With PBE, we obtain for L12 Ni3Fe (Pm-3m) (remark: doubtful: it includes the strain energy of another functional's geometry) an E_form of -0.07 eV per atom. With PBE+U, we obtain for InCr2VO8 (C2/m) an E_form of -1.82 eV per atom. Calculations on CoAu2Cu (C2/m) with RPBE yield an E_form of 0.23 eV per atom. Calculations on Zn5HgS6 (P3m1) with PET-OMat-S (machine-learned potential) yield an E_form of -0.68 eV per atom.